According to DFT (r2SCAN), Al3Sc (Pm-3m) (L12 structure, in shear on (111) along [11-2], other stresses relaxed) has a ΔV/V_0 at shear strain γ = 1.4% of 0.0 %, a ΔV/V_0 at shear strain γ = 3.5% of 0.1 %, a ΔV/V_0 at shear strain γ = 7% of 0.3 %, a ΔV/V_0 at shear strain γ = 10.5% of 0.7 %, a ΔV/V_0 at shear strain γ = 14% of 1.3 % and a ΔV/V_0 at shear strain γ = 17.5% of 1.9 %.